DFT results

TaNi6Sn (P4/mmm), lattice parameters set to TaPt6Sn values by BEEF-vdW → near-Fermi-level density of states (DOS, window half-width ≈ 0.2 eV) 0.797 states/eV per atom
W3Mo (Immm) by HISS → near-Fermi-level density of states (DOS, window half-width ≈ 0.2 eV) 0.298 states/eV per atom, average Fermi velocity 8.905 10⁵ m/s